compound  system  method  remark  result
amorphous Ga2O3 (a-Ga2O3)  O atom (bonded to 3 Ga; 3.97 Å from the defect) at interstitial H (charge -1; as H on metal; nearest metals Ga at 1.6 Å, Ga at 2.1 Å, Ga at 2.8 Å, Ga at 2.8 Å and Ga at 3.5 Å)  LAK on r2SCAN geometries  such values missed their lab check; a learned potential made the glass; usually not the lowest form at this charge  quadrupole coupling C_Q of ¹⁷O 6.29 MHz
amorphous 4:1:1 indium-gallium-zinc oxide  O atom (bonded to 4 In; 3.24 Å from the defect) at interstitial H (charge -1; as H on metal; nearest metals In at 1.8 Å, In at 2.0 Å, In at 2.4 Å, In at 3.2 Å and In at 3.6 Å)  LAK on r2SCAN geometries  such values missed their lab check; a learned potential made the glass; the structure isn't a minimum in HSE06; usually not the lowest form at this charge; includes a lasting rearrangement of the glass; the sign means little, as η is near 1  quadrupole coupling C_Q of ¹⁷O 1.53 MHz
amorphous InGaZnO4  O atom (bonded to 2 In, 1 Ga and 1 Zn; 2.94 Å from the defect) at interstitial H (charge -1; as a hydroxyl; nearest metals Zn at 2.4 Å, Zn at 2.6 Å, In at 2.8 Å, In at 2.8 Å and In at 2.9 Å)  HSE06 on r2SCAN geometries  such values missed their lab check; a learned potential made the glass; it may ionize in a larger cell; metals trap two of the electrons, and in HSE06 such forms are almost never as stable as charge +1  quadrupole coupling C_Q of ¹⁷O 1.88 MHz
amorphous 1:2:1 indium-gallium-zinc oxide  O atom (bonded to 1 In and 2 Ga at 1.80 to 2.11 Å), defect-free, quenched sample 3  LAK on r2SCAN geometries  such values missed their lab check; a learned potential made the glass  quadrupole coupling C_Q of ¹⁷O 4.38 MHz
amorphous 2:1:1 indium-gallium-zinc oxide  O atom (bonded to 3 In; 3.43 Å from the defect) at an O vacancy holding two H (charge 0; as two H on metals; the missing O was bonded to 2 In and 2 Zn; nearest metals Zn at 2.0 Å, In at 2.1 Å, In at 2.2 Å, Zn at 2.5 Å and Zn at 3.4 Å)  HSE06 on r2SCAN geometries  such values missed their lab check; a learned potential made the glass  quadrupole coupling C_Q of ¹⁷O 4.37 MHz
amorphous In-Ga-Zn oxide (In:Ga:Zn = 3:1:2)  O atom (bonded to 2 In, 1 Ga and 1 Zn at 1.86 to 2.20 Å), defect-free, quenched sample 2  HSE06 on r2SCAN geometries  such values missed their lab check; a learned potential made the glass  quadrupole coupling C_Q of ¹⁷O -2.40 MHz
amorphous indium zinc oxide with an atomic In:Zn ratio of 1:3  O atom (bonded to 2 In and 2 Zn; 3.24 Å from the defect) at an O vacancy holding one H (charge +1; as H on metal; the missing O was bonded to 1 In and 3 Zn; nearest metals In at 1.9 Å, Zn at 2.0 Å, Zn at 2.0 Å, Zn at 2.3 Å and Zn at 3.4 Å)  HSE06 on r2SCAN geometries  such values missed their lab check; a learned potential made the glass; includes a lasting rearrangement of the glass  quadrupole coupling C_Q of ¹⁷O 3.04 MHz
amorphous gallium zinc oxide with an atomic Ga:Zn ratio of 1:1  O atom (bonded to 1 Ga and 3 Zn at 1.85 to 2.43 Å), defect-free, quenched sample 1  HSE06 on r2SCAN geometries  such values missed their lab check; a learned potential made the glass  quadrupole coupling C_Q of ¹⁷O 4.16 MHz
amorphous In-Ga-Zn oxide (In:Ga:Zn = 10:1:1)  O atom (bonded to 2 In and 2 Ga at 1.93 to 2.22 Å), defect-free, quenched sample 3  LAK on r2SCAN geometries  such values missed their lab check; a learned potential made the glass; the sign means little, as η is near 1  quadrupole coupling C_Q of ¹⁷O 1.36 MHz
amorphous indium gallium oxide with an atomic In:Ga ratio of 1:1  O atom (bonded to 1 In and 2 Ga; 3.60 Å from the defect) at interstitial H (charge +1; as a hydroxyl; nearest metals Ga at 2.5 Å, Ga at 2.7 Å, In at 2.7 Å, In at 2.7 Å and Ga at 2.8 Å)  r2SCAN  such values missed their lab check; a learned potential made the glass  quadrupole coupling C_Q of ¹⁷O 5.39 MHz; field-gradient asymmetry η 0.54
amorphous In2O3 (a-In2O3)  O atom (bonded to 3 In; 3.04 Å from the defect) at an O vacancy (charge +2; the missing O was bonded to 4 In; nearest metals In at 2.1 Å, In at 2.2 Å, In at 2.9 Å, In at 3.0 Å and In at 3.9 Å)  HSE06 on r2SCAN geometries  such values missed their lab check; a learned potential made the glass  quadrupole coupling C_Q of ¹⁷O 5.63 MHz
amorphous 1:1:2 indium-gallium-zinc oxide  O atom (bonded to 4 Zn; 3.04 Å from the defect) at an O vacancy holding one H (charge +1; as H on metal; the missing O was bonded to 2 In and 2 Zn; nearest metals Zn at 1.8 Å, In at 2.1 Å, In at 2.3 Å, Zn at 2.5 Å and In at 3.1 Å)  r2SCAN  such values missed their lab check; a learned potential made the glass  quadrupole coupling C_Q of ¹⁷O -2.07 MHz; field-gradient asymmetry η 0.89
amorphous 4:2:3 indium-gallium-zinc oxide  O atom (bonded to 1 In, 2 Ga and 1 Zn; to 1 In and 2 Ga without the defect; 3.50 Å from the defect) at interstitial H (charge +1; as a hydroxyl; nearest metals Zn at 2.5 Å, Zn at 2.5 Å, In at 2.5 Å, Ga at 2.8 Å and Ga at 2.8 Å)  LAK on r2SCAN geometries  such values missed their lab check; a learned potential made the glass  quadrupole coupling C_Q of ¹⁷O 3.18 MHz
amorphous 1:3:2 indium-gallium-zinc oxide  O atom (bonded to 1 In, 2 Ga and 1 Zn; 3.54 Å from the defect) at an O vacancy (charge 0; the missing O was bonded to 2 In, 1 Ga and 1 Zn; nearest metals In at 1.8 Å, In at 1.9 Å, Ga at 2.2 Å, Zn at 2.5 Å and Ga at 3.6 Å)  r2SCAN  such values missed their lab check; a learned potential made the glass  quadrupole coupling C_Q of ¹⁷O 2.22 MHz; field-gradient asymmetry η 0.80
amorphous 1:4:1 indium-gallium-zinc oxide  O atom (bonded to 2 In and 2 Ga; 3.11 Å from the defect) at an O vacancy (charge +2; the missing O was bonded to 2 In and 1 Ga; nearest metals Ga at 2.2 Å, In at 2.5 Å, In at 2.6 Å, Ga at 3.1 Å and In at 3.4 Å)  HSE06 on r2SCAN geometries  such values missed their lab check; a learned potential made the glass  quadrupole coupling C_Q of ¹⁷O -2.42 MHz
amorphous indium zinc oxide with an atomic In:Zn ratio of 5:1  O atom (bonded to 2 In and 1 Zn; 1.77 Å from the defect) at interstitial H (charge -1; as a hydroxyl; nearest metals Zn at 2.1 Å, In at 2.5 Å, In at 2.5 Å, In at 2.6 Å and In at 3.2 Å)  LAK on r2SCAN geometries  such values missed their lab check; a learned potential made the glass; it may ionize in a larger cell; metals trap two of the electrons, and in HSE06 such forms are almost never as stable as charge +1  quadrupole coupling C_Q of ¹⁷O 4.08 MHz